Calculated properties

compound  space group  system  method  remark  surface energy per unit area [J m-2]
BaPt  P63/mmc  (10-12) surface  r2SCAN+rVV10  -  0.87
rhombohedral Sr6BiAl(BO3)6  R-3  (11-20) surface  DFT (r2SCAN)  -  0.99
CsGdCdTe3  Cmcm  (010) surface  r2SCAN+rVV10  may be polar  0.63
monoclinic lead hexathiohypodiphosphate  P21/c  (10-1) surface  r2SCAN+rVV10  -  0.36
trigonal Fe2Co3Al  P-3m1  (01-12) surface  DFT (r2SCAN)  -  2.61
tetragonal iron trialuminide  P42/mnm  (112) surface, no spin  DFT (r2SCAN)  may be polar  1.98
SrMg4Ga2  Cmmm  (010) surface  DFT (r2SCAN)  -  0.80
orthorhombic Sc2AlB6  Pbam  (111) surface  DFT (r2SCAN)  -  2.58